First-principles data

* C6H7N3O in C2/c: r2SCAN+rVV10 c-axis hole mass mh,c 12 m_e, effective mass of holes in the b direction 38 m_e
* BiIn2Se4Sn in #10: r2SCAN+rVV10 mean atomic volume 27 A^3/atom
* C7H12AgBrN2O7S in #2: r2SCAN+rVV10 electric field gradient Vzz at Br 74.6 ×10²¹ V/m², electric field gradient asymmetry η at the bromine nucleus 0.07, magnitude of e²qQ/h at the Br site 557 MHz, highest nuclear quadrupole resonance frequency of bromine 279 MHz
* GaSiTi2 in #11: DFT (r2SCAN) average QTAIM atomic volume of Ti 11.2 Å³, average QTAIM atomic volume of Ga 19.2 Å³, average QTAIM atomic volume of Si 20.6 Å³
* IrLa2Te in #166: r2SCAN+rVV10 shear modulus 31.0 GPa, E-modulus 81.1 GPa, Poisson's ratio (μ) 0.31, crystal density 8.30 g/cm³, bulk modulus B 70.3 GPa, universal elastic anisotropy index 0.51
* C10H16CoN2O4S4 in #14: r2SCAN+rVV10 shifted to the HSE06 gap refractive index n (λ → ∞) 1.76, ion-clamped dielectric constant 3.09, real refractive index (589 nm) 1.79, long-wavelength birefringence 0.294, optical birefringence at 589 nm 0.320, Abbe number Vd 32
* CoCuMnZn in #216: DFT (r2SCAN) average QTAIM atomic volume of Mn 11.3 Å³, average QTAIM atomic volume of Co 12.9 Å³, average QTAIM atomic volume of Cu 13.0 Å³, average QTAIM atomic volume of Zn 12.0 Å³
* LiIn2TiCl6 in P-1: r2SCAN+U hole eff. mass (9° from [110]) 2.4 m_e, hole eff. mass (9° from ab-plane normal) 4.5 m_e, hole eff. mass (2° from [1−10]) 39 m_e
* Br6KRb2Sc in #12: r2SCAN+rVV10 me*[010] 4.4 m_e, conduction-band effective mass at 8° from the c axis 7.8 m_e, effective electron mass at 8° to the a* axis 11 m_e
* Al3Ga4Sr in #123: DFT (r2SCAN) absorption cross section per unit volume of a small sphere in water from 400 to 700 nm 9.9 μm²/μm³, absorption cross section per unit volume of a small sphere in water from 700 to 1350 nm 2.8 μm²/μm³
* CeMnNa2S4 in #74: DFT (r2SCAN) CBM effective mass 25.00 m_e
* MgZr2Rh4Zn in R-3m: DFT (r2SCAN) mean atomic volume 16 A^3/atom